Computed values

the first transition state in the aqueous cleavage of the Si-O bond of SiH2(GeH3)-OH (a cluster model of SiGe) by water (helped by H3PO4) (3 further explicit waters, etchant at 1 mol/L, associative path; at this point: Si-O forms and H transfer) was studied in B3LYP-D4/C-PCM, where its Si(central)–O(leaving) bond length equals 1.743 Å, its abs(ν_imag) equals 441 1/cm, its forming Si–O bond distance equals 2.604 Å and its forming bond–leaving group bond angle equals 173 °.
Within B3LYP-D4/C-PCM, the first intermediate in the aqueous cleavage of the Si-O bond of Si(OH)F2-OH by HF2⁻ with NH4⁺ (3 further explicit waters, etchant at 1 mol/L, its parts already together, associative path; at this point: adduct) is found to have a Si(central)–O(leaving) bond length of 1.674 Å.
Within B3LYP-D4/C-PCM, the second transition state for cleavage of the Si–O bond in the SiO2 cluster model Si(OH)2F-OSi(OH)3 by HF2⁻ in water (no further explicit waters, etchant at 1 mol/L, associative path; at this point: Si-O breaks and H transfer) is found to have a Si(central)–O(leaving) bond length of 2.209 Å and an abs(ν_imag) of 204 1/cm.
Within B3LYP-D4/C-PCM, the first transition state in the aqueous cleavage of the Si-O bond of Si(OH)3-OPO(OH)2 (a cluster model of phosphosilicate glass) by HF with H3PO4 (3 further explicit waters, etchant at 1 mol/L, its parts already together, associative path; at this point: Si-F forms and 2 H transfers) is found to have a Si(central)–O(leaving) bond length of 1.647 Å, an abs(ν_imag) of 172 1/cm, a forming Si–F bond distance of 2.162 Å and a forming bond–leaving group bond angle of 84 °.
the first transition state of Si-O bond breaking in the wet etching of SiO2 by aqueous OH⁻ (cluster model Si(OH)F2-OSiH3) (2 further explicit waters, etchant at 1 mol/L, associative path; at this point: Si-O forms and 2 H transfers) was studied in B3LYP-D4/C-PCM, where its Si(central)–O(leaving) bond length equals 1.630 Å, its abs(ν_imag) equals 193 1/cm, its forming Si–O bond distance equals 2.212 Å and its forming bond–leaving group bond angle equals 84 °.
the first transition state in the aqueous cleavage of the Si-O bond of Si(CH2CH2CF3)(OH)2-OSiH3 (a cluster model of a low-k film or a silane's monolayer) by HF with H3O⁺ (3 further explicit waters, etchant at 1 mol/L, its parts already together, associative path; at this point: Si-F forms and 3 H transfers) was studied in B3LYP-D4/C-PCM, where its Si(central)–O(leaving) bond length equals 1.636 Å, its abs(ν_imag) equals 175 1/cm, its forming Si–F bond distance equals 2.166 Å and its forming bond–leaving group bond angle equals 83 °.
the first transition state in the aqueous cleavage of the Si-O bond of Si(OH)3-OH by H3PO4 (2 further explicit waters, etchant at 1 mol/L, associative path; at this point: Si-O forms) was studied in B3LYP-D4/C-PCM, where its Si(central)–O(leaving) bond length equals 1.676 Å, its abs(ν_imag) equals 124 1/cm, its forming Si–O bond distance equals 2.158 Å and its forming bond–leaving group bond angle equals 82 °.
Within B3LYP-D4/C-PCM, the first transition state in the aqueous cleavage of the Si-O bond of SiF3-OSi(OH)3 (a cluster model of SiO2) by water (no further explicit waters, etchant at 1 mol/L, associative path; at this point: Si-O forms) is found to have a Si(central)–O(leaving) bond length of 1.602 Å, an abs(ν_imag) of 148 1/cm, a forming Si–O bond distance of 2.253 Å and a forming bond–leaving group bond angle of 84 °.